arsenic dioxide in Pnma was studied in HSE06, where its computed VBM–CBM gap equals 5.64 eV.

Within HSE06, Be2PdS3 in P-4m2 is found to have a computed VBM–CBM gap of 2.08 eV.

Within r²SCAN, yttrium trihydride in P63/mmc is found to have a mass per unit volume of 3.97 g/cm3, an E_compound − E_competing phases of 8 meV/atom, an atomisation energy per atom of 3.49 eV atom⁻¹ and a total DOS at the Fermi energy of 0.02 per eV per atom. Measurements on YH3 (hexagonal, P-3c1) find a density of 3.946 g/cm³.

MgPd2Sn2 in P-3m1 (wavelength: 633, thickness: 10) was studied in PBEsol, where its a* − b* equals -6.

Within HSE06, Hg2As3Br in C2/c is found to have a computed smallest valence-to-conduction band separation at the same k-point of 1.82 eV.

Within HSE06, CsCuCdI6 in P2 is found to have a computed VBM–CBM gap of 1.77 eV.

Within PBEsol, omega-phase zirconium is found to have an isochoric thermal pressure coefficient γV at 300 K calculated with PBEsol of 2.18 MPa/K and a magnitude of the average linear CTE at 300 K from PBEsol of 7.2 10⁻⁶/K.

Within anisotropic Eliashberg theory in r2SCAN, Hf3NbTc2Ge3 in Amm2 is found to have a superconducting transition temperature from anisotropic Eliashberg theory with the r2SCAN functional of 4.9 K.